Computed values

When CoNiO4 (space group R-3m) (-4.5% uniaxial strain parallel to [11-20]) is calculated with PBE+D3(BJ), the net magnetic moment is 0.2 μB per atom.
We ran DFT-PBE on CsCl-type cobalt monosilicide (+1.2% biaxial strain parallel to (111)) and found that its net magnetic moment is 0.3 μB per atom.